{"compound": "InGaZnO₄ (amorphous, quench rate = 3 K/ps)", "system": "O atom (neighbours Ga at 1.84 Å (which has 4 O), In at 2.04 Å (4 O), Zn at 2.05 Å (4 O); 2.81 Å from the defect) at an O vacancy (charge +1; the missing O was bonded to 3 In; nearest metals In at 2.1 Å, In at 2.2 Å, In at 2.3 Å, Zn at 2.9 Å and Ga at 3.4 Å)", "method": "LAK on r2SCAN geometries", "remark": "not checked against measurements; a learned potential made the glass; this form is never the stable one in HSE06", "¹⁷O isotropic hyperfine coupling constant [MHz]": -53.3, "¹⁷O hyperfine tensor eigenvalue closest to zero [MHz]": -44.5, "intermediate-magnitude ¹⁷O A-tensor principal component [MHz]": -44.8, "largest-magnitude principal value of the ¹⁷O hyperfine tensor [MHz]": -70.6}
{"compound": "amorphous indium gallium zinc oxide with an atomic ratio of In:Ga:Zn = 1:3:6", "system": "O atom (neighbours Ga at 1.86 Å (which has 4 O), Zn at 1.95 Å (4 O), Zn at 2.06 Å (4 O), Zn at 2.25 Å (5 O); 2.39 Å from the defect) at interstitial H (charge 0; as H on metal; nearest metals Zn at 1.8 Å, Ga at 2.8 Å, Zn at 2.9 Å, Zn at 3.0 Å and Zn at 3.2 Å)", "method": "r2SCAN", "remark": "a learned potential made the glass; the structure isn't a minimum in HSE06; this form is never the stable one in HSE06", "¹⁷O isotropic hyperfine coupling constant [MHz]": -18.8, "¹⁷O hyperfine tensor eigenvalue closest to zero [MHz]": -8.1, "intermediate-magnitude ¹⁷O A-tensor principal component [MHz]": -8.1, "largest-magnitude principal value of the ¹⁷O hyperfine tensor [MHz]": -40.1}
{"compound": "amorphous form of Ga₂O₃", "system": "O atom (neighbours Ga at 1.86 Å (which has 4 O), Ga at 1.86 Å (3 O), Ga at 1.90 Å (4 O); 3.14 Å from the defect) at an O vacancy holding one H (charge 0; as H on metal; the missing O was bonded to 3 Ga; nearest metals Ga at 1.6 Å, Ga at 1.8 Å, Ga at 2.0 Å, Ga at 3.2 Å and Ga at 3.4 Å)", "method": "LAK on r2SCAN geometries", "remark": "not checked against measurements; a learned potential made the glass; this form is never the stable one in HSE06", "¹⁷O isotropic hyperfine coupling constant [MHz]": -63.9, "¹⁷O hyperfine tensor eigenvalue closest to zero [MHz]": -55.0, "intermediate-magnitude ¹⁷O A-tensor principal component [MHz]": -55.4, "largest-magnitude principal value of the ¹⁷O hyperfine tensor [MHz]": -81.4}